DFT results

[ωB97M-V//PBE0-D3(BJ)] the gas-phase reaction Sr(C5Me5)2 + HF → Sr(C5Me5)F + C5Me5H (remark: not checked against measurements; the saddle lies below the separated products; the reactants first form a complex; the barrier from the reactants' complex may be much higher): ΔG^‡ at 298 K, 1 bar for one step, referenced to isolated reactants = -7 kJ mol⁻¹, ΔG^‡ at 500 K, 1 bar for one step, referenced to isolated reactants = 24 kJ mol⁻¹